First-principles data

According to GGA-PBEsol, the (11-20) facet of CaCuSb (calcium copper antimonide) (P6_3/mmc) (8.8 Å thick layer) has a theoretical electronic band gap of 0.76 eV.
According to GGA-PBEsol, the (11-20) facet of CaGeO3 (calcium metagermanate) (R-3) (7.7 Å thick layer) has an ionization potential (IP) of 6.07 eV.